PET-OMat-S (machine-learned potential) run on V2NbZrGe2 (P4mm) finished: Voigt–Reuss–Hill shear modulus = 53.70 GPa, E_VRH = 144.9 GPa, elastic stiffness coefficient c11 = 194.4 GPa, elastic stiffness coefficient c12 = 184.8 GPa, elastic stiffness coefficient c13 = 92.78 GPa, elastic stiffness coefficient c33 = 309.1 GPa
PET-OMat-S (machine-learned potential) run on Nb3TiY2Ge4 (C222) finished: Voigt–Reuss–Hill shear modulus = 46.22 GPa, E_VRH = 122.4 GPa, Poisson's ratio (Voigt–Reuss–Hill average) = 0.324, longitudinal acoustic velocity (polycrystalline average) = 5.134 km s⁻¹, transverse sound velocity vt of the polycrystalline aggregate = 2.622 km s⁻¹, Debye temperature (elastic) = 324.2 K
SevenNet-0 (machine-learned potential) run on AgPt2Fe (P4/mmm) finished: Voigt–Reuss–Hill shear modulus = 54.21 GPa, E_VRH = 144.8 GPa, elastic stiffness coefficient c11 = 232.4 GPa, elastic stiffness coefficient c12 = 84.79 GPa, elastic stiffness coefficient c13 = 117.9 GPa, elastic stiffness coefficient c33 = 210.3 GPa
HSE12s run on NiMnS2O8 (P-3m1) finished: Voigt–Reuss–Hill shear modulus = 44.03 GPa, E_VRH = 115.5 GPa, elastic stiffness coefficient c11 = 207.1 GPa, elastic stiffness coefficient c12 = 91.12 GPa, elastic stiffness coefficient c13 = 61.86 GPa, elastic stiffness coefficient c33 = 122.6 GPa